{"compound": "Ti substituting for Ni at the Σ5 (210)[001] symmetric tilt grain boundary in CsCl-type NiAl", "system": "substituting on the most compressed Ni site, one solute atom per 0.73 nm²", "method": "r2SCAN", "remark": "not checked against measurements", "energy change on moving the solute from a substitutional site in bulk NiAl to the segregation site [eV]": -0.87}
{"compound": "Ni replacing Al at the coincidence-site interface joining the (110) face of NiAl to the N-terminated (000-1) face of wurtzite AlN", "system": "one antisite atom per 0.93 nm², matched at 8:11 surface cells, rotated by 12.4°, AlN strained by 3.7% and -2.7%", "method": "RPBE", "remark": "not checked against measurements; an idealized interface, with no sites tried inside the AlN", "E_seg,min (from a substitutional site in bulk NiAl, negative if bound) [eV]": -0.41}
{"compound": "Mn substituting for Al at the coincidence interface of NiAl(110) with Ta-terminated WC-type TaN(0001)", "system": "one solute atom per 1.51 nm², matched at 13:20 surface cells, rotated by 16.1°, TaN strained by 1.5% and -0.6%", "method": "RPBE", "remark": "not checked against measurements; an idealized interface, with no sites tried inside the TaN", "E_seg,min (from a substitutional site in bulk NiAl, negative if bound) [eV]": -0.34}
{"compound": "Cu occupying Al sites at the coincidence-lattice interface of NiAl(110) against Si-terminated SiC(111) of the 3C polytype", "system": "one solute atom per 1.16 nm², matched at 10:14 surface cells, rotated by 10.9°, SiC strained by 1.4% and -0.6%", "method": "r2SCAN", "remark": "not checked against measurements; an idealized interface, with no sites tried inside the SiC", "E_seg,min (from a substitutional site in bulk NiAl, negative if bound) [eV]": -0.29}
{"compound": "Mo substituting for Al at the coincidence interface of NiAl(110) with bcc Ta(110)", "system": "substituting on the most compressed Al site, one solute atom per 0.70 nm², matched at 2:3 surface cells, rotated by 0°, Ta strained by 0.1% and 0.1%", "method": "r2SCAN", "remark": "not checked against measurements; an idealized interface, with no sites tried inside the Ta", "energy change on moving the solute from a substitutional site in bulk NiAl to the segregation site [eV]": -0.09}
{"compound": "substitutional Ru on Ni sites at the NiAl(110)/O-terminated α-quartz SiO2(0001) coincidence interface", "system": "substituting on the most open Ni site, one solute atom per 1.74 nm², matched at 15:8 surface cells, rotated by 30°, SiO2 strained by 2.9% and 0.8%", "method": "r2SCAN", "remark": "not checked against measurements; an idealized interface, with no sites tried inside the SiO2; the partner has distorted", "energy change on moving the solute from a substitutional site in bulk NiAl to the segregation site [eV]": 0.20}